nickel monosilicide (NiSi) (space group Pnma), copper diffusing by the vacancy mechanism, on Si's site, paired with a vacancy of Si, axes b < a < c by r2SCAN meta-GGA -> q_Bader(Cu) at the transition state -0.04 e, m_Cu at the TS 0.0 μ_B, V_rel (saddle point) -1.1 Å³, d_min(Cu-Si) at the TS 2.22 Å, d_min(Cu-Ni) at the TS 2.34 Å